Within transition-state theory on r2SCAN+rVV10 (no better than guessing on published processes), the initial uptake of bis(ethylcyclopentadienyl)ruthenium after the inhibitor acetylacetone (enol) (100 Pa; a layer with a one-molecule gap in each cell wherever it stays) on bare Ru(0001) vs. methylated a-SiO2 as a SiOCH model (2.8 nm⁻² Si-CH3, 1.4 nm⁻² OH) (under 10 Pa of precursor) (remark: this method missed its lab check on sticking probabilities; first steps on ideal surfaces, not a film's selectivity; one patch of a glass that a learned potential made; the limits are for a further step that takes 1 s or no time; the slab may have a lower form; this approach missed its lab check on selectivity; uptake on Ru(0001) may be too high; uptake on SiOCH may be too high) is found to have a lower limit of log10 of the uptake-rate ratio Ru(0001)/SiOCH at 150 °C of 18.8 and an upper limit of log10(R_Ru(0001)/R_SiOCH) for uptake at 150 °C of 22.8.